Calculated properties

When the gas-phase dissociative electron attachment e⁻ + SiF2(NH2)2 → SiF(NH2)2 + F⁻ is calculated with ωB97M-V//ωB97X-D3(BJ) (remark: not checked against measurements), the thermochemical threshold at 0 K is 3.77 eV. We ran LAK on r²SCAN geometries on an O atom (bonded to 1 In, 1 Ga and 1 Zn; 3.90 Å from the defect) at interstitial H (charge -1; as H on metal; nearest metals In at 1.9 Å, In at 1.9 Å, Zn at 2.9 Å, Ga at 3.1 Å and Zn at 3.7 Å) in a-InGaZnO₄ (cooling rate 270 K/ps) (remark: such values missed their lab check; a learned potential made the glass; usually not the lowest form at this charge) and found that its ¹⁷O quadrupolar coupling constant C_Q is 5.22 MHz.